DFT results

Q: What does PBEsol on r2SCAN+rVV10 geometries give for an unsupported 6-cation-layer Hf0.5Zr0.5O2 (100) slab cleaved from the antipolar Pbca phase (indexed on a 10.0 × 5.2 × 5.1 Å cell, Hf and Zr in alternate planes, with 2 H2O taken up on each face per 27 Å² cell) (remark: the same calculation in r2SCAN+rVV10 missed its lab check; the bare film is only metastable)?
A: The adsorption energy per H2O relative to the bare film (negative if favorable) is -1.640 eV.

Task: estimate the r2SCAN on r2SCAN+rVV10 geometries result for a Pca2_1 HfO2 (011) slab in vacuum (8 cation layers) (polar axis c, with 2 × (O replaced by 2 F) on each face per 37 Å² cell) (remark: not checked against measurements; includes the effect of the field from its faces' net charge; the bare film is only metastable).
Answer: ΔE per O → 2 F exchange vs. the bare slab (HF in, H2O out, negative if favorable) -2.503 eV

Q: What does PBEsol on r2SCAN+rVV10 geometries give for a free-standing (112) film of 8 cation layers cut from tetragonal (P42/nmc) ZrO2 (indexed on a 3.6 × 3.6 × 5.2 Å cell, with 1 HCl taken up on each face per 37 Å² cell) (remark: not checked against measurements; the bare film is only metastable; it may have no barrier to the lower form; only metastable)?
A: The adsorption energy per HCl relative to the bare film (negative if favorable) is -2.338 eV.

Task: estimate the r2SCAN on r2SCAN+rVV10 geometries result for free-standing wz-AlN(0001) (bulk space group P6_3mc, thickness of 6 cation layers) (2×2 cell, with 3 × (OH⁻ added on the positive face and H⁺ added on the negative face) per 33 Å² cell) (remark: not checked against measurements; the bare film is only metastable).
Answer: formation energy per pair of surface charges from the clean film and H2O (negative when energetically favoured) -5.521 eV

Q: What does one-shot HSE06 on r2SCAN+rVV10 orbitals and geometries give for a freestanding Al2O3 thin film with (001) surfaces and 6 cation layers derived from the bulk θ structure (C2/m) (indexed on a 11.8 × 2.9 × 5.6 Å cell, 2×1 cell, with 3 HF taken up on each face per 34 Å² cell) (remark: not checked against measurements)?
A: The adsorption energy per HF relative to the bare film (negative if favorable) is -2.058 eV.